quartz (SiO2) (No. 154), F(O)–Ge(Si) pair, in its lowest form at each charge by DD-r2SCAN (remark: not checked against measurements) => min eig(Pij), elastic dipole tensor, q = -1, EF − E_VBM = 0 (positive for expansion) -1.4 eV, P2 (principal elastic dipole components ordered P1 ≤ P2 ≤ P3, positive = expansive), q = -1, EF = E_VBM -0.9 eV, P1 in the -1 charge state for EF = Ev (elastic dipole principal values ordered P1 ≥ P2 ≥ P3, positive for dilatation of the crystal) 5.6 eV
amorphous indium zinc oxide with an atomic In:Zn ratio of 5:1, O atom (bonded to 4 In; 3.22 Å from the defect) at interstitial H (charge -1; as a hydroxyl; nearest metals Zn at 2.4 Å, Zn at 2.4 Å, Zn at 2.5 Å, In at 2.5 Å and In at 3.1 Å) by HSE06 on r2SCAN geometries (remark: such values missed their lab check; a learned potential made the glass; metals trap two of the electrons, and in HSE06 such forms are almost never as stable as charge +1; includes a lasting rearrangement of the glass) => C_Q (e²qQ/h) of ¹⁷O 1.46 MHz
reactant-side complex (gas-phase ligand exchange, Sc(C2H5)Cl2 + Zn(C2H5)2 → Sc(C2H5)2Cl + Zn(C2H5)Cl), singlet by r2SCAN-D4//ωB97X-D3(BJ) (remark: not checked against measurements) => ΔH_298 with respect to the isolated reactants -125.1 kJ mol⁻¹
HfSiO4 (I41/amd), B on Si's site next to Si on Hf's site, charge -2, Cs symmetry, atom: the defect's B, with 4 O as neighbours by DFT-r2SCAN => on-site force constant along the stiffest axis (all other atoms fixed) 29.6 eV/Å², on-site force constant along the intermediate principal axis (all other atoms fixed) 27.4 eV/Å², on-site force constant along the softest direction (all other atoms fixed) 16.6 eV/Å²
bixbyite In2O3, Zr(In)–O(i) pair, charge -1, on the In site with 6 O at 2.13 to 2.23 Å, atom: Zr with 7 O at 2.02 to 2.37 Å, part of the defect by PBEsol ΔSCF on r2SCAN geometries (remark: such values missed their lab check, which had only other elements) => Zr 3d core-level shift with respect to Zr_In in the +1 charge state -1.03 eV
Si22C22O33H66 supercell representing low-k OSG (SiCOH) with one terminal methyl per Si, one Kr atom, at one cell's bottleneck, centred 1.63 Å from the nearest atom of the undisturbed glass, closest contact Kr to H 2.71 Å by rev-vdW-DF2 on r2SCAN+rVV10 geometries (remark: not checked against measurements; the glass is a bond-switching model) => permeation barrier (highest point on the lowest-barrier path through the glass, relative to the free gas) 0.26 eV, overall diffusion barrier along the optimal minimum-energy path (MEP) through the glass, referenced to the lowest-energy site 0.44 eV
zinc-blende GaAs (F-43m), interstitial Ta, charge +2, spin 3/2, about Td symmetry, nucleus: Ga with 4 As at 2.44 to 2.48 Å, 4.72 Å from the atom with the most spin, mean of 12 alike by DFT-HSE06 (remark: the isotropic part lacks core polarization) => gallium-69 hyperfine parameter along the principal axis of weakest coupling 6.97 MHz, middle principal value of A(⁶⁹Ga) by magnitude 7.03 MHz, ⁶⁹Ga principal hyperfine coupling constant (largest in magnitude) 8.47 MHz
amorphous In-Ga-Zn oxide (In:Ga:Zn = 10:1:1), O atom (bonded to 4 In; 3.87 Å from the defect) at an O vacancy holding one H (charge -1; as H on metal; the missing O was bonded to 4 In; nearest metals In at 2.0 Å, In at 2.5 Å, In at 2.5 Å, Ga at 2.7 Å and In at 3.2 Å) by DFT-r2SCAN (remark: not checked against measurements; a learned potential made the glass; it may ionize in a larger cell; metals trap two of the electrons, and in HSE06 such forms are almost never as stable as charge +1; includes a lasting rearrangement of the glass; without the cell's charged background, about 0.2 eV higher per unit of positive charge; with the core hole its sign may differ) => O 1s binding energy shift in the initial-state approximation, relative to the O mean in the pristine film 0.23 eV, ΔEB(O 1s, initial state) with respect to the same site in the defect-free cell 0.03 eV
gaseous RuOBr3, name: tribromooxoruthenium by binary-encounter-Bethe (BEB) theory on G0W0 levels//ωB97X-D3(BJ) (remark: not checked against measurements) => total electron-impact ionization cross section Q_ion(70 eV) 18.9 Å², total electron-impact ionization cross section Q_ion(100 eV) 18.1 Å², total electron-impact ionization cross section Q_ion(200 eV) 14.2 Å², total electron-impact ionization cross section Q_ion(500 eV) 8.23 Å², total electron-impact ionization cross section Q_ion(1000 eV) 4.97 Å²
non-crystalline In–Ga–Zn oxide with [In]:[Ga]:[Zn] = 1:4:1, Ga atom (bonded to 4 O at 1.82 to 1.89 Å) (the higher in coupling of 2 such), defect-free, quenched sample 3 by LAK on r2SCAN geometries (remark: such values missed their lab check; a learned potential made the glass) => ⁷¹Ga QCC (C_Q) 21.2 MHz
SiO2/Si0.75Ge0.25(110) strained to Si, added P atom (bonded to 2 O at 1.61 to 1.62 Å and 1 Si at 2.34 Å; 1.5 Å into the amorphous SiO2 from the interface) at a Si dangling bond (backed by two O and one Si) with P in place of the Si (charge 0; 1.5 Å into the amorphous SiO2 from the interface) in a stack by HSE06 ΔSCF (remark: atoms' shifts narrowly missed their lab check; one small model of the interface) => phosphorus 2p3/2 core-electron binding energy (ref. Si0.75Ge0.25 VBM, single-line experimental calibration) 131.18 eV
amorphous In-Ga-Zn oxide (In:Ga:Zn = 4:1:1), O atom (bonded to 3 In and 1 Zn; 3.58 Å from the defect) at an O vacancy (charge +2; the missing O was bonded to 2 In and 1 Ga; nearest metals In at 2.5 Å, Ga at 2.6 Å, In at 2.6 Å, In at 3.2 Å and In at 3.5 Å) by DFT-r2SCAN (remark: not checked against measurements; a learned potential made the glass; without the cell's charged background, about 0.2 eV higher per unit of positive charge; with the core hole its sign may differ) => O 1s binding energy shift in the initial-state approximation, relative to the O mean in the pristine film 0.02 eV, ΔEB(O 1s, initial state) with respect to the same site in the defect-free cell -0.14 eV
monoclinic ZrO2 (No. 14), C(O)–Y(Zr) pair, charge +2, spin 1/2, on the O site with 3 Zr at a mean 2.09 Å, about C1 symmetry, nucleus: Y with 6 O at 2.15 to 2.30 Å and 1 C at 2.67 Å, part of the defect, 2.67 Å from the atom with the most spin by DFT-HSE06 (remark: the isotropic part lacks core polarization) => ⁸⁹Y isotropic hyperfine coupling constant 1.86 MHz, ⁸⁹Y dipolar hyperfine coupling constant T (A∥ = A_iso + 2T) -0.23 MHz
Ga1 In1 O4 Zn1 (No. 160), Pt(Ga) defect, ordered model, charge -1, Pt relaxed off the site, no free-carrier scattering, 1e20 defects/cm³, averaged over directions by r2SCAN + T-matrix and Boltzmann transport (remark: this method missed its lab check on dopants that give free carriers; the defect's scattering is probably a little low; the real, disordered material conducts heat much less well) => LTC at 300 K with a 20 nm boundary MFP 4.49 W m⁻¹ K⁻¹, LTC at 300 K with a 100 nm boundary MFP 7.07 W m⁻¹ K⁻¹, LTC at 300 K with a 1000 nm boundary MFP 11.3 W m⁻¹ K⁻¹
amorphous In-Zn oxide (In:Zn = 1:2), O atom (bonded to 2 In and 2 Zn at 1.97 to 2.25 Å), defect-free, quenched sample 5 by r2SCAN with semicore states (remark: such values missed their lab check; a learned potential made the glass) => C_Q (e²qQ/h) of ¹⁷O 1.74 MHz
one Rh atom on an otherwise adsorbate-free monoclinic HfO2(-111) slab by HSE06+D3(BJ)//r2SCAN+rVV10 (remark: the same calculation in r2SCAN+rVV10 missed its lab check on metal adatoms; the adatom is metastable, as it's lower once it enters or rearranges the surface) => energy change on adsorbing an isolated atom on the surface (negative if bound) -2.462 eV
reactant complex of the gas-phase oxidative addition Ru(cymene) + Si2H6 → Ru(cymene)(SiH3)2, triplet; cymene: p-cymene by r2SCAN-D4//ωB97X-D3(BJ) (ωB97X-V for some structures) (remark: not checked against measurements) => ΔH_298 with respect to the isolated reactants -14.0 kJ mol⁻¹
the reaction Ni(tmeda)(C2H5)Cl* + H* → Ni(tmeda)Cl* + C2H6* on Al-terminated Ni2Al3(10-11), tmeda: tetramethylethylenediamine by RPBE//rev-vdW-DF2 (remark: this method puts whole depositions too far uphill; a bond is so stretched that an adsorbate may be little more than its pieces; a pose with a barely broken bond is lower) => ΔE_rxn (species adsorbed separately) -1.24 eV
the transition state of the gas-phase reaction Al(CH3)3 + HOSiH2OSiH2OH → Al(OSiH2OSiH2OH)(CH3)2 + CH4, singlet path; path: direct proton transfer from the second OH; second reactant: a molecular model of a pair of neighbouring silanols; surface modeled: silica by ωB97X-D3(BJ) => r_Al–C (breaking bond) 1.97 angstrom, MBO(Al–C) for the breaking bond 1.04, H-O distance (shorter breaking bond) 0.96 Å, H-O Mayer bond order (shorter breaking bond) 0.90, H-O distance (longer breaking bond) 1.15 Å, H-O Mayer bond order (longer breaking bond) 0.47
In replacing Cu at the (211) twin in θ CuAl2, most stable site, one solute atom per 0.74 nm² by DFT-r2SCAN (remark: a lower, rearranged form isn't counted) => nearest Cu neighbor distance of the In solute 2.46 angstrom, nearest Al neighbor distance of the In solute 2.73 angstrom, net atomic charge of the In solute (Bader) -0.72 e, Voronoi atomic volume of segregated In 15.3 Å^3
amorphous indium gallium oxide with an atomic In:Ga ratio of 2:1, Ga atom (bonded to 5 O; 2.29 Å from the defect) at an O vacancy (charge 0; the missing O was bonded to 2 In and 2 Ga; nearest metals In at 1.8 Å, Ga at 1.8 Å, In at 2.1 Å, Ga at 2.3 Å and Ga at 3.7 Å) by DFT-r2SCAN (remark: not checked against measurements; a learned potential made the glass; with the core hole its sign may differ) => Ga 1s binding energy shift in the initial-state approximation, relative to the Ga mean in the pristine film 0.27 eV, ΔEB(Ga 1s, initial state) with respect to the same site in the defect-free cell 0.10 eV
amorphous indium zinc oxide with an atomic In:Zn ratio of 2:1, In atom (with a share of the trapped electrons; neighbours O at 2.18, 2.18 and 2.21 Å; nearest metal Zn at 2.76 Å; 2.22 Å from the defect) at an O vacancy (charge 0; the missing O was bonded to 1 In and 3 Zn; nearest metals Zn at 1.9 Å, In at 2.2 Å, Zn at 2.3 Å, Zn at 2.3 Å and In at 3.3 Å) by LAK ΔSCF on r2SCAN geometries (remark: not checked against measurements; a learned potential made the glass; includes a lasting rearrangement of the glass) => XPS chemical shift ΔEb of the In 3d level relative to its mean in the defect-free film -0.05 eV
amorphous gallium zinc oxide with an atomic Ga:Zn ratio of 1:2, H atom (of a hydroxyl; nearest O at 0.976 and 1.87 Å; its O has Ga at 1.87 Å (which has 4 O), Zn at 2.03 Å (4 O)) at interstitial H (charge -1; as a hydroxyl; nearest metals Ga at 2.3 Å, Zn at 2.4 Å, Ga at 2.6 Å, Ga at 2.7 Å and Zn at 2.8 Å) by HSE06 on r2SCAN geometries (remark: such values missed their lab check, which had only other elements; a learned potential made the glass; it may ionize in a larger cell; metals trap two of the electrons, and in HSE06 such forms are almost never as stable as charge +1) => ²H quadrupole coupling constant C_Q 0.260 MHz, electric field gradient asymmetry parameter 0.12
Nb self-diffusion along the Σ5 (210)[001] symmetric tilt grain boundary in bcc Nb by DFT-r2SCAN (remark: this method missed its lab check) => E_f(V_Nb) 1.08 eV, E^f_SIA (Nb) 0.65 eV